| crystal | symmetry | theory | m_h* (harmonic average over directions) [m₀] |
|---|---|---|---|
| HfPt₂S₆ | C2/m, No. 12 | PBE+D3(BJ) | 1.087 |